First-principles data

NdTaSbO (P4/nmm) was studied in PBEsol, where its theoretical density equals 9.873 g/cc, its avg. NN distance r_NN equals 2.569 angstrom, its length of lattice vector a equals 4.005 angstrom, its lattice parameter c equals 9.708 angstrom and its average distance from the Nd site to its 4 nearest neighbors equals 2.303 angstrom.

Within r2SCAN, AgSn4 (Ccce) is found to have a theoretical density of 7.516 g/cc, an avg. NN distance r_NN of 2.909 angstrom, a length of lattice vector a of 6.467 angstrom, a b of 12.28 angstrom, a lattice parameter c of 6.484 angstrom and an average distance from the Ag site to its 8 nearest neighbors of 2.910 angstrom.